DFT results

DFT-PBEsol predicts that a Sb substitutional on Ge in Si4C3Ge [Amm2, No. 38] (1-in-4 replacement) has a ΔE_sub of 1.8 eV.